Q: What does PBE give for monoclinic ordered NbAs0.25P0.75 (#8) (+1.6% biaxial strain in the (100) plane, other dimensions held) (remark: doubtful)?
A: The DOS within ~0.2 eV of E_F is 0.164 states/eV per atom.

Q: What does LDA give for orthorhombic Al2Cu intermetallic (#71)?
A: The DOS within ~0.2 eV of E_F is 0.345 states/eV per atom and the mean Fermi velocity ⟨v_F⟩ is 10.89 10⁵ m/s.

Q: What does r2SCAN give for cubic Al2Pt intermetallic (#225) (on the lattice of Al2Cu)?
A: The DOS within ~0.2 eV of E_F is 0.358 states/eV per atom, the mean Fermi velocity ⟨v_F⟩ is 10.60 10⁵ m/s, the shear modulus (VRH average) is 46.04 GPa, the aggregate Young's modulus Y (VRH) is 128.5 GPa, the C11 is 259.0 GPa and the C12 is 178.4 GPa.

Q: What does rev-vdW-DF2 give for hexagonal tin cadmium telluride SnCdTe2 (#187) (at 2 GPa)?
A: The DOS within ~0.2 eV of E_F is 0.358 states/eV per atom.

Task: estimate the rSCAN result for Pd5NiSi3 (Amm2).
Answer: DOS within ~0.2 eV of E_F 0.211 states/eV per atom

Q: What does PBE give for rhombohedral GaBAsSb (#160) (remark: doubtful)?
A: The DOS within ~0.2 eV of E_F is 0.350 states/eV per atom.

Task: estimate the PBEsol result for orthorhombic silver arsenide Ag3As (#25) (-2% biaxial strain in the (001) plane).
Answer: DOS within ~0.2 eV of E_F 0.309 states/eV per atom, mean Fermi velocity ⟨v_F⟩ 7.589 10⁵ m/s, total energy per atom referenced to zero strain 4.942 meV atom⁻¹ and average of the two in-plane principal stresses (tension taken as positive) -2.197 GPa

Task: estimate the WC result for MnFeCo2 (P4mm) (remark: doubtful).
Answer: DOS within ~0.2 eV of E_F 1.370 states/eV per atom, mean Fermi velocity ⟨v_F⟩ 2.643 10⁵ m/s, spin polarization ratio near the Fermi energy -18.01 % and max. atomic spin moment m_s 1.857 Bohr magnetons

Task: estimate the RPBE result for rhombohedral ordered Hf0.4Ti0.6N (#166).
Answer: DOS within ~0.2 eV of E_F 0.415 states/eV per atom

Task: estimate the PBEsol result for InNaO (P4/mmm) (+1% biaxial strain in the (001) plane).
Answer: DOS within ~0.2 eV of E_F 0.223 states/eV per atom, total energy per atom referenced to zero strain 0.709 meV atom⁻¹ and average of the two in-plane principal stresses (tension taken as positive) 0.879 GPa

Q: What does r2SCAN+rVV10 give for C15 ZrV2 (Fd-3m) (-1.2% biaxial strain in the (001) plane)?
A: The DOS within ~0.2 eV of E_F is 1.992 states/eV per atom, the total energy per atom referenced to zero strain is 0.028 meV atom⁻¹ and the average of the two in-plane principal stresses (tension taken as positive) is 0.046 GPa.

Q: What does r2SCAN give for tetragonal In2NAs (#115)?
A: The DOS within ~0.2 eV of E_F is 0.107 states/eV per atom.